DFT results

## amorphous InGaO_x (In/Ga = 1/5), O atom (bonded to 1 In and 2 Ga; to 3 Ga without the defect; 3.99 Å from the defect) at interstitial H (charge -1; as a hydroxyl; nearest metals Ga at 2.6 Å, Ga at 2.6 Å, Ga at 2.7 Å, Ga at 2.8 Å and Ga at 3.0 Å)
r2SCAN meta-GGA results
remark: such values missed their lab check; a learned potential made the glass; metals trap two of the electrons, and in HSE06 such forms are almost never as stable as charge +1; includes a lasting rearrangement of the glass
nuclear quadrupole coupling constant C_Q of ¹⁷O: 2.45 MHz
ηQ: 0.50

## amorphous multicomponent oxide with In, Ga and Zn cations in a mole ratio of 4:1:1, O atom (bonded to 1 In, 1 Ga and 2 Zn; 2.77 Å from the defect) at an O vacancy with one H 2.6 Å away (charge -1; as H on metal; the missing O was bonded to 3 In and 1 Zn; the metals nearest to the vacant site are Ga at 1.7 Å, In at 1.7 Å, In at 2.5 Å, In at 2.9 Å and Zn at 3.2 Å)
r2SCAN meta-GGA results
remark: such values missed their lab check; a learned potential made the glass; metals trap two of the electrons, and in HSE06 such forms are almost never as stable as charge +1
nuclear quadrupole coupling constant C_Q of ¹⁷O: -2.37 MHz
ηQ: 0.50

## amorphous Ga-Zn oxide (Ga:Zn = 2:1), O atom (bonded to 2 Ga; 3.54 Å from the defect) at an O vacancy holding two H (charge +2; as one H on metal and a hydroxyl; the missing O was bonded to 2 Ga and 1 Zn; nearest metals Ga at 1.8 Å, Ga at 1.9 Å, Zn at 3.2 Å, Ga at 3.4 Å and Ga at 3.5 Å)
LAK on r2SCAN geometries results
remark: such values missed their lab check; a learned potential made the glass
nuclear quadrupole coupling constant C_Q of ¹⁷O: -4.49 MHz

## amorphous InZnO_x (In/Zn = 1/2), O atom (neighbours Zn at 1.97 Å (which has 4 O), In at 2.08 Å (4 O), In at 2.16 Å (5 O), In at 2.55 Å (6 O); 3.02 Å from the defect) at interstitial H (charge -1; as H on metal; nearest metals Zn at 1.7 Å, In at 2.0 Å, Zn at 2.7 Å, In at 2.8 Å and Zn at 2.9 Å)
LAK on r2SCAN geometries results
remark: such values missed their lab check; a learned potential made the glass; usually not the lowest form at this charge; includes a lasting rearrangement of the glass; the sign means little, as η is near 1
nuclear quadrupole coupling constant C_Q of ¹⁷O: -1.33 MHz
ηQ: 0.93